A top Zr atom (originally bonded to 6 F) carrying 2 Me2amd (the surface has 2 F fewer; Me2amd = N,N'-dimethylacetamidinate) on (100) crystal plane of beta-phase ZrF4, as a surface (in-plane supercell area: 1.54 nm2) was studied in r2SCAN+rVV10 (remark: a state may be metastable), where its Bader atomic charge of Zr equals 2.77 e, its summed ligand Bader charge equals -0.91 e, its outward relaxation of the Zr atom equals 0.19 Å, its d_min(Zr–surface) equals 2.12 Å and its number of unbroken bonds between the Zr atom and the surface equals 5.

Within r2SCAN+rVV10, a top Zr atom (originally bonded to 6 F) carrying 1 PMe3 on (-111) crystal plane of beta-phase ZrF4, as a surface (in-plane supercell area: 1.80 nm2) (remark: a state may be metastable) is found to have a Bader atomic charge of Zr of 2.79 e, a summed ligand Bader charge of 0.26 e, an outward relaxation of the Zr atom of 0.13 Å, a d_min(Zr–surface) of 2.06 Å and a number of unbroken bonds between the Zr atom and the surface of 5.